Calculated properties

## ZnSrBaN2 in #107
r2SCAN shifted to the HSE06 gap results
direct absorption coefficient at 589 nm: 6.6 per μm

## Li6OsO6 in R-3
r2SCAN shifted to the HSE06 gap results
direct absorption coefficient at 589 nm: 0.00 per μm

## K2LaNb6Cl18 in R-3
r2SCAN shifted to the HSE06 gap results
direct absorption coefficient at 589 nm: 5.9 per μm

## PuSr2Li2N4 in #12
r2SCAN shifted to the HSE06 gap results
direct absorption coefficient at 589 nm: 26 per μm